monoclinic Te<sub>8</sub>S (C2, #5), temperature: 300, bands: hse06, carriers: holes, doping: 19 | r2SCAN's bands fitted to HSE06's (with spin-orbit coupling) | SOC-included HSE06 gap of the input bands 0.63 eV
trigonal MgZnAsI (P-3m1, #164), temperature: 900, bands: hse06, carriers: holes, doping: 19 | r2SCAN's bands fitted to HSE06's (with spin-orbit coupling) | SOC-included HSE06 gap of the input bands 1.45 eV
HgSe2 (P3121), temperature: 600, bands: hse06, carriers: electrons, doping: 19 | r2SCAN's bands fitted to HSE06's (with spin-orbit coupling) | SOC-included HSE06 gap of the input bands 1.65 eV
Y5ScN6 (C2/m) | r2SCAN's bands fitted to HSE06's (with spin-orbit coupling) | SOC-included HSE06 gap of the input bands 1.03 eV
triclinic Ge<sub>2</sub>Te<sub>3</sub> (P1, #1) | r2SCAN's bands fitted to HSE06's (with spin-orbit coupling) | SOC-included HSE06 gap of the input bands 1.52 eV
orthorhombic Na<sub>6</sub>LaSb<sub>3</sub> (Immm, #71) | r2SCAN's bands fitted to HSE06's (with spin-orbit coupling) | SOC-included HSE06 gap of the input bands 0.59 eV
tetragonal CdSb<sub>2</sub> (I4<sub>1</sub>22, #98), temperature: 300, bands: hse06, carriers: holes, doping: 19 | r2SCAN's bands fitted to HSE06's (with spin-orbit coupling) | SOC-included HSE06 gap of the input bands 0.34 eV
Mg6As3P (Ia-3) | r2SCAN's bands fitted to HSE06's (with spin-orbit coupling) | SOC-included HSE06 gap of the input bands 1.92 eV
BaLaThCu3Sb4 (Cc), temperature: 300, bands: hse06, carriers: holes, doping: 19 | r2SCAN's bands fitted to HSE06's (with spin-orbit coupling) | SOC-included HSE06 gap of the input bands 0.49 eV
cubic antiperovskite Sr<sub>3</sub>BiN, temperature: 900, bands: hse06, carriers: holes, doping: 19 | r2SCAN's bands fitted to HSE06's (with spin-orbit coupling) | SOC-included HSE06 gap of the input bands 0.59 eV
beta-platinic oxide (Pnnm, #58), temperature: 600, bands: hse06, carriers: electrons, doping: 21 | r2SCAN's bands fitted to HSE06's (with spin-orbit coupling) | SOC-included HSE06 gap of the input bands 2.04 eV
monoclinic ordered Cd<sub>0.25</sub>Zn<sub>0.75</sub>Sb<sub>2</sub> (P2<sub>1</sub>, #4), temperature: 600, bands: hse06, carriers: electrons, doping: 19 | r2SCAN's bands fitted to HSE06's (with spin-orbit coupling) | SOC-included HSE06 gap of the input bands 1.15 eV